DFT results

| crystal | space group | functional | result |
|---|---|---|---|
| Ba3GaSbO7 | No. 107 | HSE06 with spin-orbit coupling | HSE06 spin-splitting energy ΔE at the CBM 0.000 meV; bandgap calculated using HSE06 with SOC 2.89 eV; spin splitting at the top of the valence band with the HSE06 hybrid functional 0.000 meV; HSE06 valence-band-edge Rashba constant 0.00 eV Å; HSE06 Rashba coefficient αR at the CBM 0.0333 eV Å; difference between the minimum direct gap and the fundamental gap (HSE06+SOC) 0.34 eV |
| SrIr2P2 | No. 154 | HSE06 with spin-orbit coupling | HSE06 spin-splitting energy ΔE at the CBM 140 meV; bandgap calculated using HSE06 with SOC 0.52 eV; spin splitting at the top of the valence band with the HSE06 hybrid functional 76 meV; difference between the minimum direct gap and the fundamental gap (HSE06+SOC) 0.02 eV; HSE06 VBM valley splitting 76 meV |
| CdSiN2 | No. 33 | HSE06 with spin-orbit coupling | HSE06 spin-splitting energy ΔE at the CBM 0.000 meV; bandgap calculated using HSE06 with SOC 2.87 eV; spin splitting at the top of the valence band with the HSE06 hybrid functional 0.000 meV; linear-in-k spin-splitting parameter of the valence band edge from HSE06 0.01 eV Å; linear spin-splitting coefficient at the conduction band minimum (HSE06) 0.01 eV Å; difference between the minimum direct gap and the fundamental gap (HSE06+SOC) 0.54 eV |
| SrCl2·6H2O | No. 150 | HSE06 with spin-orbit coupling | HSE06 spin-splitting energy ΔE at the CBM 0.000 meV; bandgap calculated using HSE06 with SOC 6.51 eV; spin splitting at the top of the valence band with the HSE06 hybrid functional 0.000 meV; linear-in-k spin-splitting parameter of the valence band edge from HSE06 0.01 eV Å; linear spin-splitting coefficient at the conduction band minimum (HSE06) 0.00 eV Å; difference between the minimum direct gap and the fundamental gap (HSE06+SOC) 0.00 eV |